RPBE//rev-vdW-DF2 run on surface step Cu(dmap)2* → Cu(CH3N(CH3)CH2C(CH3)O)(dmap)* + H* on the Al-terminated θ-CuAl2(001) surface with a precoverage of 2.7 C2H5 per nm², 1.83 nm² cell, dmap: 1-dimethylamino-2-propoxide (remark: further bonds break past the saddle) finished: ETS − E(gas-phase reactant) = -0.14 eV
r2SCAN molecular dynamics run on WSe2, primary W recoil, 2H, atom with 6 Se neighbours, 150-atom supercell, 0 K, lattice constants from r2SCAN+rVV10, PKA direction ≈3° from [10-10], 65° from the direction to a bonded neighbour, path passing 1.5 Å from the W atom 2.9 Å along it, one MD run with a 29.7 eV PKA finished: t(E_pot,max) = 153.3 fs, PKA displacement at the potential energy maximum = 2.76 Å, Se–Se distance of closest approach in the simulation cell = 2.50 Å, minimum Se–W pair separation r_min attained in the simulation box = 2.06 Å, W–W distance of closest approach in the simulation cell = 1.96 Å
LAK on r2SCAN geometries run on In-Ga-Zn oxide (amorphous, 1:2:1 metal atomic ratio), Zn atom (neighbours O at 1.92, 1.95 and 2.02 Å; H at 1.80 and 1.89 Å; nearest metal Ga at 3.11 Å; 1.79 Å from the defect) at an O vacancy holding two H (charge 0; as two H on metals; the missing O was bonded to 1 In, 1 Ga and 1 Zn; nearest metals Zn at 1.8 Å, Ga at 2.1 Å, In at 2.6 Å, Ga at 3.1 Å and Ga at 3.2 Å) (remark: such values missed their lab check; a learned potential made the glass) finished: C_Q (e²qQ/h) of ⁶⁷Zn = 10.9 MHz, asymmetry ηQ of the quadrupole coupling tensor = 0.43
DFT-PBEsol run on clean W(110) surface, band of the C-C stretch of CH bonded to two C and Ru (the lower in wavenumber of 2 such; one mode per cell) at the reacting site after the step RuCp2 → Ru(C5H5)* + C5H5*, 1.1 nm² per periodic cell (remark: not checked against measurements; the product may have lower forms) finished: IIR per cell (E ⊥ surface) = 2.4 km/mol
RPBE//r2SCAN+rVV10 run on α-Al2O3(1-102) (initially bare) after replacement of 1.6 O/nm² with 2 F per O, removal of one surface atom as AlF3(g), 1.22 nm² slab cell (remark: not checked against measurements; a rebuilt layer, which a real surface needn't reach; an upper bound) finished: lowest-energy removal cost among the sites examined, any ligands taken off the surface = 5.12 eV
r2SCAN+rVV10 run on short-circuited Zr/wz-ZnO/Zr heterostructure with all layers (0001)-oriented, 8 cation planes thick, hcp Zr strained to fit the film, single domain, planes counted from the interface that the polarization points away from (remark: not checked against measurements; an interface reacted) finished: layer-projected DOS at the Fermi energy, cation layer 7 = 0.088 per eV per cation, layer-projected DOS at the Fermi energy, cation layer 8 = 0.13 per eV per cation
HSE06-D3(BJ)//r2SCAN+rVV10 with a CCSD(T) cluster correction run on NH2/NH-terminated β-Si3N4(0001) (6.0 and 6.0 nm⁻², respectively), reaction N-SiH2I* + NH2 → N-SiH2(NH2)* + I (ligand's substitution by a radical; following N-H* + SiH2I2 → N-SiH2I* + HI; the grafted Si is bonded to one NH of the surface), A_cell = 1.50 nm² (remark: not checked against measurements; its electronic state is in doubt; the products apart lie too high, without the free I atom's spin-orbit coupling) finished: gaseous product desorption energy = 0.27 eV
PBEsol on rescaled r2SCAN geometries run on VSi2 in P6222, free-standing 0.74 nm thick (10-11) film, 16 atomic layers, both faces Si-terminated and cut 0.60 Å above the next Si layer, 300 K, current along [11-2-3] (remark: not checked against measurements; functionals differ widely on its moments) finished: Sharvin conductance per width GSh/W at a Fermi-level offset of -0.2 eV = 2.73 G₀/nm, Sharvin conductance per width GSh/W at a Fermi-level offset of -0.1 eV = 2.69 G₀/nm, Sharvin conductance per width GSh/W at a Fermi-level offset of +0.1 eV = 2.07 G₀/nm, Sharvin conductance per width GSh/W at a Fermi-level offset of +0.2 eV = 2.20 G₀/nm
G0W0@ωB97X-D3(BJ)//ωB97X-D3(BJ) run on gaseous SnF, name: tin monofluoride (remark: not checked against measurements) finished: ionization energy of occupied level 7, counted from the highest, degenerate levels grouped = 16.2 eV, ionization energy of occupied level 8, counted from the highest, degenerate levels grouped = 34.6 eV
transition-state theory on RPBE with PBEsol's prefactor run on isolated Cu_ad on Pt(111) (biaxial tension, ε = 1.5%) (remark: not checked against measurements) finished: jump rate per path along the easiest diffusion direction at 25 °C = 3.2e+09 s⁻¹, jump rate per path along the easiest diffusion direction at 100 °C = 1.2e+10 s⁻¹, jump rate per path along the easiest diffusion direction at 250 °C = 5.7e+10 s⁻¹
DFT-PBEsol run on polar o-HfO2 co-doped on the cation sublattice with Sc (6.25%) and V (6.25%), cell and ions relaxed to zero stress, single Hf28Sc2V2O64 SQS cell, single-domain state, 1 along the long axis, 3 along P measured from the fluorite phase (remark: not checked against measurements) finished: piezoelectric stress coefficient e33 = -1.65 C m⁻², piezoelectric stress coefficient e31 = -2.60 C m⁻², piezoelectric stress coefficient e32 = -1.94 C m⁻², piezoelectric stress coefficient e15 = 0.26 C m⁻², piezoelectric stress coefficient e24 = 0.56 C m⁻²
ωB97X-D3(BJ) run on transition structure for formation of Ti(CH3)F3 and In(CH3)2F via gas-phase ligand exchange of TiF4 with In(CH3)3, via the spin-singlet route finished: length of the developing indium–fluorine bond = 2.18 Å, Mayer bond order (MBO) of the In–F bond being formed = 0.25
DD-RSH-CAM + a hydrogenic model with r2SCAN's band mass run on cubic CdTe, K interstitial (remark: a lower state may be missing; spin-orbit coupling matters here, and is left out; this method missed its lab check) finished: (0/+) defect level above the top of the valence band = 1.95 eV, (0/+) defect level below the bottom of the conduction band = 0.01 eV
HSE06 ΔSCF on r2SCAN+rVV10 geometries run on ZrO2(-111) (monoclinic, hydroxylated, bridging OH at 4.5 nm⁻²), surface O atom (bonded to 3 Zr, and to Mg of the adsorbate; 0.8 Å below the adsorbate-free surface's top heavy atom) beside intact adsorbed MgCp2, surface coverage 0.75 nm⁻² (remark: its lab check passed, but had no case like this; partly dissociated, with a bond stretched by over 18%; a bond of the surface opens) finished: binding energy Eb of the oxygen 1s level with respect to the vacuum level of the surface without adsorbates (calibrated to one measured line) = 534.41 eV, O 1s relative binding energy (substrate line set to zero) = -0.23 eV
LC-ωPBE-D3(BJ)/SMD//B3LYP-D4 run on aqueous Si-H bond oxidation with AcOOH as the oxidant in the Si(SiH3)(SnH3)(OH)-H cluster used to model SiGeSn, 3 additional explicit water molecules, 1 M etchant, stepwise oxidation (remark: this method missed its lab check; the change with temperature is unreliable) finished: common logarithm of the transition-state theory (TST) rate per bond per second in 1 molar etchant at 80 °C = -5.7
transition-state theory with Eckart tunneling on ωB97M-V//ωB97X-D3(BJ) run on gas-phase reaction Mo(N(CH3)2)4 + cyclo[NHSiH2NHSiH2] → Mo(NHSiH2NHSiH2N(CH3)2)(N(CH3)2)3, second reactant: a molecular model of a silazane ring of two Si; surface modeled: silicon nitride (remark: not checked against measurements; a structure keeps a stray imaginary mode; part of the path wasn't followed, so the barrier may be higher; one step's saddle wasn't found in DFT; overstated, as the saddle lies below the reactants) finished: log₁₀[k∞(100 °C)/(cm³ molec⁻¹ s⁻¹)] = -15.9, log₁₀[k∞(200 °C)/(cm³ molec⁻¹ s⁻¹)] = -15.9, log₁₀[k∞(300 °C)/(cm³ molec⁻¹ s⁻¹)] = -15.8, log₁₀[k∞(400 °C)/(cm³ molec⁻¹ s⁻¹)] = -15.7
r2SCAN+rVV10 run on GaN (10-10) (clean, 1 Al in nearest like top-layer site not bonded to reaction site), reaction Ga(CH3)3(g) → Ga(CH3)2* + CH3* (dissociative adsorption; Ga(CH3)2 goes to the N atom and CH3 to the Ga atom) at two bonded surface atoms (bare Ga and bare N), in-plane supercell area 1.32 nm² (remark: not checked against measurements) finished: adsorption energy before reaction (negative if bound) = -1.68 eV, product energy referenced to the separated reactants = -2.57 eV
r2SCAN on r2SCAN+rVV10 geometries run on a-As2Se3, reaction Se-Se + H2 → Se-H + H-Se of one molecule with one Se-Se bond, at the bond site of the lowest-energy saddle point identified (remark: barely checked against measurements; a learned potential made the glass; probably about 0.2 eV too low, to judge by coupled cluster on molecules) finished: reaction barrier measured from the molecule's most stable state beside the bond = 1.27 eV
PBEsol ΔSCF on r2SCAN geometries run on fluorite CaF2, substitutional Y on the Ca site adjacent to the F self-interstitial, charge 0, atom: Y with 9 F at 2.27 to 2.37 Å, part of the defect (remark: such values missed their lab check, which had only other elements) finished: Y 3d core-level binding energy shift relative to substitutional Y on the Ca site in charge state +1 = -0.64 eV
RPBE//rev-vdW-DF2 run on the reaction Al(C2H5)* + H* → Al* + C2H6* on Al-terminated D023-ZrAl3(110) (remark: this method puts whole depositions too far uphill) finished: energy of reaction with all species adsorbed separately = -0.19 eV
RPBE run on Mn at the Mo(110)/TaN(0001) coincidence interface with N-terminated WC-type TaN, areal solute density 1/1.05 nm⁻², commensurate 15:14 surface cells, θ = 0.4°, ε(TaN) = 1.4%, -0.7% (remark: the same calculation in r2SCAN missed its lab check; an idealized interface, with no sites tried inside the TaN; the fracture surfaces are metastable) finished: effect of solute on work of separation, per solute atom, Rice-Wang (positive = cohesion-enhancing, negative = embrittling), Mo-side fracture surface carrying the solute = -0.55 eV
RPBE at r2SCAN's lattice run on c-BAs, As-on-B antisite adjacent to substitutional C on the As site, charge -1, C3v symmetry, local vibrational mode: the 3rd highest of 4, in a phonon gap (remark: its lab check passed, but had no case like this; the cell may be too small; may depend on the cell's size and k-points) finished: ω_harm = 426 cm-1
DFT (r2SCAN) run on zinc-blende ZnSe in F-43m, Li on Zn's site next to Li on Zn's site, charge 0 finished: Bader effective charge of an individual Zn atom at a distance of 5.0 Å from the defect center = 0.80 e, Bader effective charge of an individual Zn atom at a distance of 5.1 Å from the defect center = 0.80 e, mean Bader charge per atom for 2 Zn atoms lying 5.2 Å from the defect center = 0.80 e, Bader effective charge of an individual Zn atom at a distance of 5.9 Å from the defect center = 0.80 e, Bader effective charge of an individual Zn atom at a distance of 6.5 Å from the defect center = 0.76 e
r2SCAN+rVV10 run on H-adsorbed NbN(100) (θ = 1.3 H/nm², initially adsorbate-free surface), 0.78 nm² slab cell finished: mean net atomic charge (Bader) of added H with 1 Nb neighbours = -0.48 e, mean H-Nb bond length for added H bonded to 1 Nb = 1.810 Å